At the HSE06 on r2SCAN geometries level, a Zn atom (bonded to 4 O; 2.56 Å from the defect) at interstitial H (charge -1; as a hydroxyl; nearest metals Zn at 2.6 Å, In at 2.8 Å, In at 2.8 Å, Zn at 2.9 Å and Zn at 3.1 Å) in low-density non-crystalline InGaZnO4 (mass density 4.75 g/cm³) (remark: such values missed their lab check; a learned potential made the glass; it may ionize in a larger cell; metals trap two of the electrons, and in HSE06 such forms are almost never as stable as charge +1) shows an electric quadrupole interaction constant C_Q(⁶⁷Zn) of -17.3 MHz.